DFT results

1. α-cristobalite SiO2(101) with 4.9 single Si-OH groups per nm², reaction O-H* + SiMe3Cl + NH3 → O-SiMe3* + NH3·HCl (first ligand exchange), 1.63 nm² slab cell: HSE06-D3(BJ)//r²SCAN+rVV10 (remark: not checked against measurements) coadsorption energy of the two molecules prior to reaction (negative when bound) -1.29 eV, pre-desorption reaction energy, from separated reactants to adsorbed products -1.81 eV
2. Si(100) 2×1 with both atoms of every dimer bearing one H, etch step (*Si)2(*SiH)Si(OH) + H2O(g) + NH3(g) → (*Si)2Si(OH)2 + *SiH2 + NH3(g) (H2O breaking the Si-Si dimer bond, with NH3 as the proton's relay), lateral cell area of 1.18 nm²: RPBE//r²SCAN+rVV10 (remark: not checked against measurements) coadsorption energy of the two molecules before reaction (negative = bound) -0.44 eV, reaction energy at infinite separation of both reactants and products -0.39 eV, energy of the adsorbed product state with respect to the separated reactants -0.67 eV, desorption energy of the volatile product 0.27 eV